First-principles data

Compound & System & Theory & Remark & Result \\
\hline
F-terminated amorphous Al2O3 (7.2 F nm⁻²) & reaction F* + HfCl4 → Cl* + HfFCl3 at a full inhibitor layer of aniline (bound by aniline → aniline*; 0.9 per nm²), in-plane cell area 1.11 nm², pressure of the gas 10 Pa & transition-state theory on rev-vdW-DF2//r²SCAN+rVV10 & not checked against measurements; one patch of a glass that a learned potential made; the slab has a lower form; with estimated vibrations & Arrhenius activation energy at 250 °C, relative to the adsorbed state 0.28 eV; log k (base 10, k in s⁻¹) for the surface reaction from the adsorbed state at 250 °C 10.4; log10 of the reaction probability at 250 °C -0.1 \\
amorphous MoO3 with 4.1 OH per nm² (a model of molybdenum's native oxide), carrying the product of O-H* + MoO2(acac)2 → O-MoO2(acac)* + Hacac & reaction MoO2(acac)* + H2 → (MoO2(acac)·H2)* (with its H-H bond parted), 1.46 nm² cell, gas at 10 Pa & transition-state theory on r²SCAN+rVV10 & not checked against measurements; from a constrained structure, not a true saddle; one patch of a glass that a learned potential made; the precursor's own reaction is doubtful; with estimated vibrations & Arrhenius activation energy at 250 °C, relative to the adsorbed state 1.83 eV; log10 of the attempt frequency for reaction from the adsorbed state in s⁻¹ at 250 °C 11.3; log k (base 10, k in s⁻¹) for the surface reaction from the adsorbed state at 250 °C -6.3; log10 of the rate constant of the reverse reaction in s⁻¹ at 250 °C -6.4; log10 of the reaction probability at 250 °C -18.7 \\
non-crystalline HfO2 with 6.7 surface OH groups per square nanometer & reaction O-H* + Hf(NO3)4 → O-Hf(NO3)3* + HNO3 at a full inhibitor layer of (dimethylamino)trimethylsilane (bound by SiMe3(NMe2) + H* → SiC3H9* + C2H7N; 2.5 per nm²), in-plane cell area 1.19 nm², pressure of the gas 10 Pa & transition-state theory on r²SCAN+rVV10 & not checked against measurements; from a constrained structure, not a true saddle; one patch of a glass that a learned potential made; with estimated vibrations & Arrhenius activation energy at 250 °C, relative to the adsorbed state 0.89 eV; log10 of the attempt frequency for reaction from the adsorbed state in s⁻¹ at 250 °C 10.1; log k (base 10, k in s⁻¹) for the surface reaction from the adsorbed state at 250 °C 1.5; log10 of the reaction probability at 250 °C -10.7 \\
TiN(111), with a full layer of O in the places of the next N, and H on one O in three, carrying the product of O-H* + RuCpEt(CO)2 → O-RuEt(CO)2* + CpH & reaction RuEt(CO)2* + H2 → RuH(CO)2* + C2H6, 0.93 nm² cell, gas at 10 Pa & transition-state theory on r²SCAN+rVV10 & not checked against measurements; a higher saddle may lie on the way; the precursor's own reaction is doubtful & Arrhenius activation energy at 250 °C, relative to the adsorbed state 1.24 eV; log10 of the attempt frequency for reaction from the adsorbed state in s⁻¹ at 250 °C 10.8; log k (base 10, k in s⁻¹) for the surface reaction from the adsorbed state at 250 °C -1.1; log10 of the rate constant of the reverse reaction in s⁻¹ at 250 °C 10.6; log10 of the reaction probability at 250 °C -14.0 \\
non-crystalline SiO2 with 4.1 surface OH groups per square nanometer & reaction [C2H3O2]* + Mo(MeCp)(CO)2(NO) → [C2H3O2]Mo(MeCp)(CO)(NO)* + CO (Mo(MeCp)(CO)2(NO) = dicarbonyl(methylcyclopentadienyl)(nitrosyl)molybdenum) at a full inhibitor layer of acetic acid (bound by AcOH + OH* → C2H3O2* + H2O; 3.4 per nm²), in-plane cell area 1.45 nm², pressure of the gas 10 Pa & transition-state theory on ωB97M-V//r²SCAN+rVV10 & not checked against measurements; from a constrained structure, not a true saddle; one patch of a glass that a learned potential made; the slab has a lower form; with estimated vibrations & Arrhenius activation energy at 250 °C, relative to the adsorbed state 1.28 eV; log k (base 10, k in s⁻¹) for the surface reaction from the adsorbed state at 250 °C 0.5; log10 of the rate constant of the reverse reaction in s⁻¹ at 250 °C 11.4; log10 of the reaction probability at 250 °C -10.8 \\
bare W(110) & reaction [C4H9S]* + Si2Cl6 → Cl* + [C4H9S]Si(SiCl3)Cl2 at a full inhibitor layer of butanethiol (bound by BuSH → C4H9S* + ½ H2; 6.1 per nm²), less one molecule per cell,, 1.48 nm² cell, gas at 10 Pa & transition-state theory on r²SCAN+rVV10 & not checked against measurements; from a constrained structure, not a true saddle; the reference layer relaxed to a lower form; the top may be a constrained point on the way into the layer; with estimated vibrations & Arrhenius activation energy at 400 °C, relative to the adsorbed state 1.81 eV; log10 of the attempt frequency for reaction from the adsorbed state in s⁻¹ at 400 °C 12.2; log k (base 10, k in s⁻¹) for the surface reaction from the adsorbed state at 400 °C -1.4; log10 of the reaction probability at 400 °C -15.2 \\
clean ruthenium (0001) surface & reaction Ru(EtCp)2 → C14H17Ru* + H* (by C-H scission; Ru(EtCp)2 = bis(ethylcyclopentadienyl)ruthenium) at a full inhibitor layer of 1-hexene (bound by BuCHCH2 → C6H11* + ½ H2; 4.4 per nm²), less one molecule per cell,, in-plane cell area 1.57 nm², pressure of the gas 10 Pa & transition-state theory on r²SCAN+rVV10 & not checked against measurements; an unconfirmed saddle; with estimated vibrations & Arrhenius activation energy at 250 °C, relative to the adsorbed state 0.41 eV; log10 of the attempt frequency for reaction from the adsorbed state in s⁻¹ at 250 °C 12.8; log k (base 10, k in s⁻¹) for the surface reaction from the adsorbed state at 250 °C 8.8; log10 of the rate constant of the reverse reaction in s⁻¹ at 250 °C 5.8; log10 of the reaction probability at 250 °C -0.9 \\
clean (100) surface of TiC & reaction RuO4 → RuO3* + O*, in-plane cell area 1.21 nm², pressure of the gas 10 Pa & transition-state theory on rev-vdW-DF2//r²SCAN+rVV10 & this method missed its lab check on sticking probabilities; a structure isn't fully relaxed; its electronic state is in doubt; with estimated vibrations & Arrhenius activation energy at 250 °C, relative to the adsorbed state 1.06 eV; log k (base 10, k in s⁻¹) for the surface reaction from the adsorbed state at 250 °C 3.1; log10 of the rate constant of the reverse reaction in s⁻¹ at 250 °C -4.5; log10 of the reaction probability at 250 °C 0.0 \\